DFT results

Calculations on KInO$_{2}$ (potassium indium oxide) (R3m, No. 160) with RS-DDH yield a calculated band gap of 4.50 eV.
Calculations on TaPtCuZn (F-43m) with DFT (r2SCAN) yield a calculated band gap of 0.00 eV.
Calculations on MnZn$_{3}$Te$_{4}$ (manganese zinc telluride) (P$\bar{4}$2m, No. 111) (+1.6% (110) biaxial strain) with revM11 yield a calculated band gap of 6.25 eV.
With WC, we obtain for CsCl-type InRh (Pm$\bar{3}$m, No. 221) (-3% (001) biaxial strain) a calculated band gap of 0.00 eV.
Calculations on In2Ga3P5 (I-4m2) (on the lattice of In2Ga3As5) with PBEsol+D3 yield a calculated band gap of 0.42 eV. As measured, Ga0.6In0.4P (alloy, F-43m) has a band gap of 1.85 eV (approximate; 30-35 nm film made by In ion implantation of GaP(111) and annealing).
With DD-RSH-CAM, we obtain for Ag$_{2}$WS$_{4}$ (silver tungsten sulfide) (I$\bar{4}$2m, No. 121) a calculated band gap of 2.57 eV.
With ωB97X, we obtain for LuSbO4 (P2/c) (on the lattice of LuBiO4) a calculated band gap of 8.48 eV.
Calculations on Cu$_{2}$NiO$_{4}$Si (P2/m, No. 10) with HLE17 yield a calculated band gap of 1.55 eV.